First-principles data

We ran PBE on tetragonal LaBiAl2O6 [I-42m, tetragonal] and found that its density is 7.479 g/cm³, its mean distance to the nearest neighbour is 2.035 Å, its lattice constant a is 5.367 Å, its lattice constant c is 7.675 Å and its mean distance from the Bi site to its 4 nearest neighbours is 2.477 Å.

When orthorhombic TaNbAl6 [Cmmm, orthorhombic] is calculated with LAK (remark: doubtful: it includes the strain energy of another functional's geometry), the energy of formation is -0.44 eV per atom.